monoclinic InGa$_4$AlSb$_6$ [P2, No. 3] by r²SCAN -> unit-cell parameter a 6.204 angstrom, lattice parameter b 6.207 angstrom, cell length c 9.825 angstrom
rock salt indium(III) arsenide, sulfur on the arsenic site, 1 in every 16 substituted by HSE -> substitution energy -1.3 eV
monoclinic BaSnNb$_2$O$_8$ [C2/m, No. 12] by r²SCAN+rVV10 -> harmonic average of the effective mass of holes over crystal directions 1.738 mₑ
hexagonal Pd$_6$SiSb$_2$ [P-62m, No. 189] by r²SCAN -> mean density of states in a window of roughly ±0.2 eV centred on E$_F$ 0.396 states/eV per atom
W2V2S5Se3 [P3m1], Al substituting for W (site 2 of 2), 1 in 6 by rVV10 -> mean density of states in a window of roughly ±0.4 eV centred on E$_F$ 0.402 states/eV per atom, spin polarisation of the electronic states near the Fermi level -22.99 %, net μ$_{spin}$ per cell 5.242 Bohr magnetons, largest local magnetic moment (spin contribution) 0.841 Bohr magnetons
rhombohedral Cr$_2$Pd$_2$C [R-3m, No. 166], (10-11) face, film thickness 4.8 Å by HSEsol (remark: doubtful: it includes the strain energy of another functional's geometry) -> surface energy 1.0 J m⁻²
tetragonal HfTi$_2$C$_2$N [I4mm, No. 107], (110) face, film thickness 8.8 Å by r²SCAN+SOC -> mean density of states in a window of roughly ±0.2 eV centred on E$_F$ 0.224 states/eV per atom
Cu2Ni3Ge2 [R-3m] by AM05 -> mean density of states in a window of roughly ±0.4 eV centred on E$_F$ 0.464 states/eV per atom
MgTiN2 [R-3m], (10-10) surface, 6.1 Å film by r²SCAN -> average distance from each atom to its closest neighbor 1.945 angstrom, film thickness measured between the outermost atomic centers 5.147 angstrom, smallest interatomic separation 1.777 angstrom
cubic BaCuAs [P2$_1$3, No. 198], (001) face, film thickness 16.5 Å by LDA -> EA 2.5 eV
Ti2CoGa [P4/mmm], Pd substituting for Co, 1 in 8 by HSE -> mean density of states in a window of roughly ±0.4 eV centred on E$_F$ 0.568 states/eV per atom
cubic WCrFeAl [F-43m, No. 216], neutral aluminum on the tungsten site, cell size N$_{atoms}$ = 32 by GGA-PBEsol -> mean density of states in a window of roughly ±0.4 eV centred on E$_F$ 0.879 states/eV per atom, spin polarisation of the electronic states near the Fermi level -50.68 %, net μ$_{spin}$ per cell 10.73 Bohr magnetons, largest local magnetic moment (spin contribution) 1.470 Bohr magnetons
trigonal W$_2$S$_2$SeTe [P3m1, No. 156], polonium on the tellurium site (site 1 of 2), 1 in every 8 substituted by vdW-DF2 (remark: doubtful: it includes the strain energy of another functional's geometry) -> substitution energy 0.7 eV
Mn3Zn2Ga2 [C2/m], neutral He interstitial, 28-atom cell by r²SCAN -> mean density of states in a window of roughly ±0.4 eV centred on E$_F$ 0.451 states/eV per atom, spin polarisation of the electronic states near the Fermi level -40.99 %, net μ$_{spin}$ per cell 36.65 Bohr magnetons, largest local magnetic moment (spin contribution) 3.496 Bohr magnetons
monoclinic Cd$_4$Sn$_2$SeS$_7$ [Pm, No. 6] by optPBE-vdW (remark: doubtful: it includes the strain energy of another functional's geometry) -> ΔH$_{mix}$ relative to Cd$_2$SnSe$_4$ (I-42m) and Cd$_2$SnS$_4$ (I-42m) 1.389 meV/atom
tetragonal Ca$_4$Ir [I4$_1$/amd, No. 141] by GGA-PBEsol -> E$_f$ -0.2 eV atom⁻¹